| Compound | Space group | System | Theory | Result |
|---|---|---|---|---|
| Ca4MgAl2Si3O14 | P1 | electrons | HSE06+SOC | thermopower S with 1e+18 carriers/cm³ at 600 K -486 μV K⁻¹; thermopower S with 1e+19 carriers/cm³ at 600 K -291 μV K⁻¹; thermopower S with 1e+20 carriers/cm³ at 600 K -119 μV K⁻¹ |
| selenium monosulfide | C2 | electron transport | r2SCAN+SOC | thermopower S with 1e+18 carriers/cm³ at 600 K -644 μV K⁻¹; thermopower S with 1e+19 carriers/cm³ at 600 K -447 μV K⁻¹; thermopower S with 1e+20 carriers/cm³ at 600 K -258 μV K⁻¹; thermopower S with 1e+21 carriers/cm³ at 600 K -111 μV K⁻¹ |
| NaGe₃P₃ | Pmc2₁ | p-type transport | r2SCAN+SOC | thermopower S with 1e+18 carriers/cm³ at 600 K 670 μV K⁻¹; thermopower S with 1e+19 carriers/cm³ at 600 K 472 μV K⁻¹; thermopower S with 1e+20 carriers/cm³ at 600 K 275 μV K⁻¹; thermopower S with 1e+21 carriers/cm³ at 600 K 91 μV K⁻¹ |
| silicon carbide | P3m1 | p-type transport | r2SCAN+SOC | thermopower S with 1e+18 carriers/cm³ at 600 K 686 μV K⁻¹; thermopower S with 1e+19 carriers/cm³ at 600 K 488 μV K⁻¹; thermopower S with 1e+21 carriers/cm³ at 600 K 121 μV K⁻¹ |